We ran r²SCAN on HSE06 geometries on the indium–gold complex (In_Si–Au_Si) in Si (charge +1, spin 1/2, about Cs symmetry, nucleus: Si with 4 Si at 2.35 to 2.36 Å, 3.73 Å from the atom with the most spin, mean of 2 alike) (remark: the isotropic part lacks core polarization) and found that its A_iso(²⁹Si) is -15.1 MHz and its anisotropic part b of the silicon-29 hyperfine interaction (where A∥ = a + 2b) is -3.96 MHz.

When the fluorine–boron complex (F_C–B_Si) in 4H-SiC (4H polytype, charge +1, spin 1/2, on the hexagonal site of Si and the quasi-cubic site of C, about C1 symmetry, nucleus: Si with 1 F at 1.83 Å and 3 C at 1.83 to 1.85 Å, 3.47 Å from the atom with the most spin) is calculated with PBEsol on HSE06 geometries (remark: this charge is never the stable one; the isotropic part lacks core polarization), the A_iso(²⁹Si) is -10.1 MHz and the anisotropic part b of the silicon-29 hyperfine interaction (where A∥ = a + 2b) is -6.66 MHz.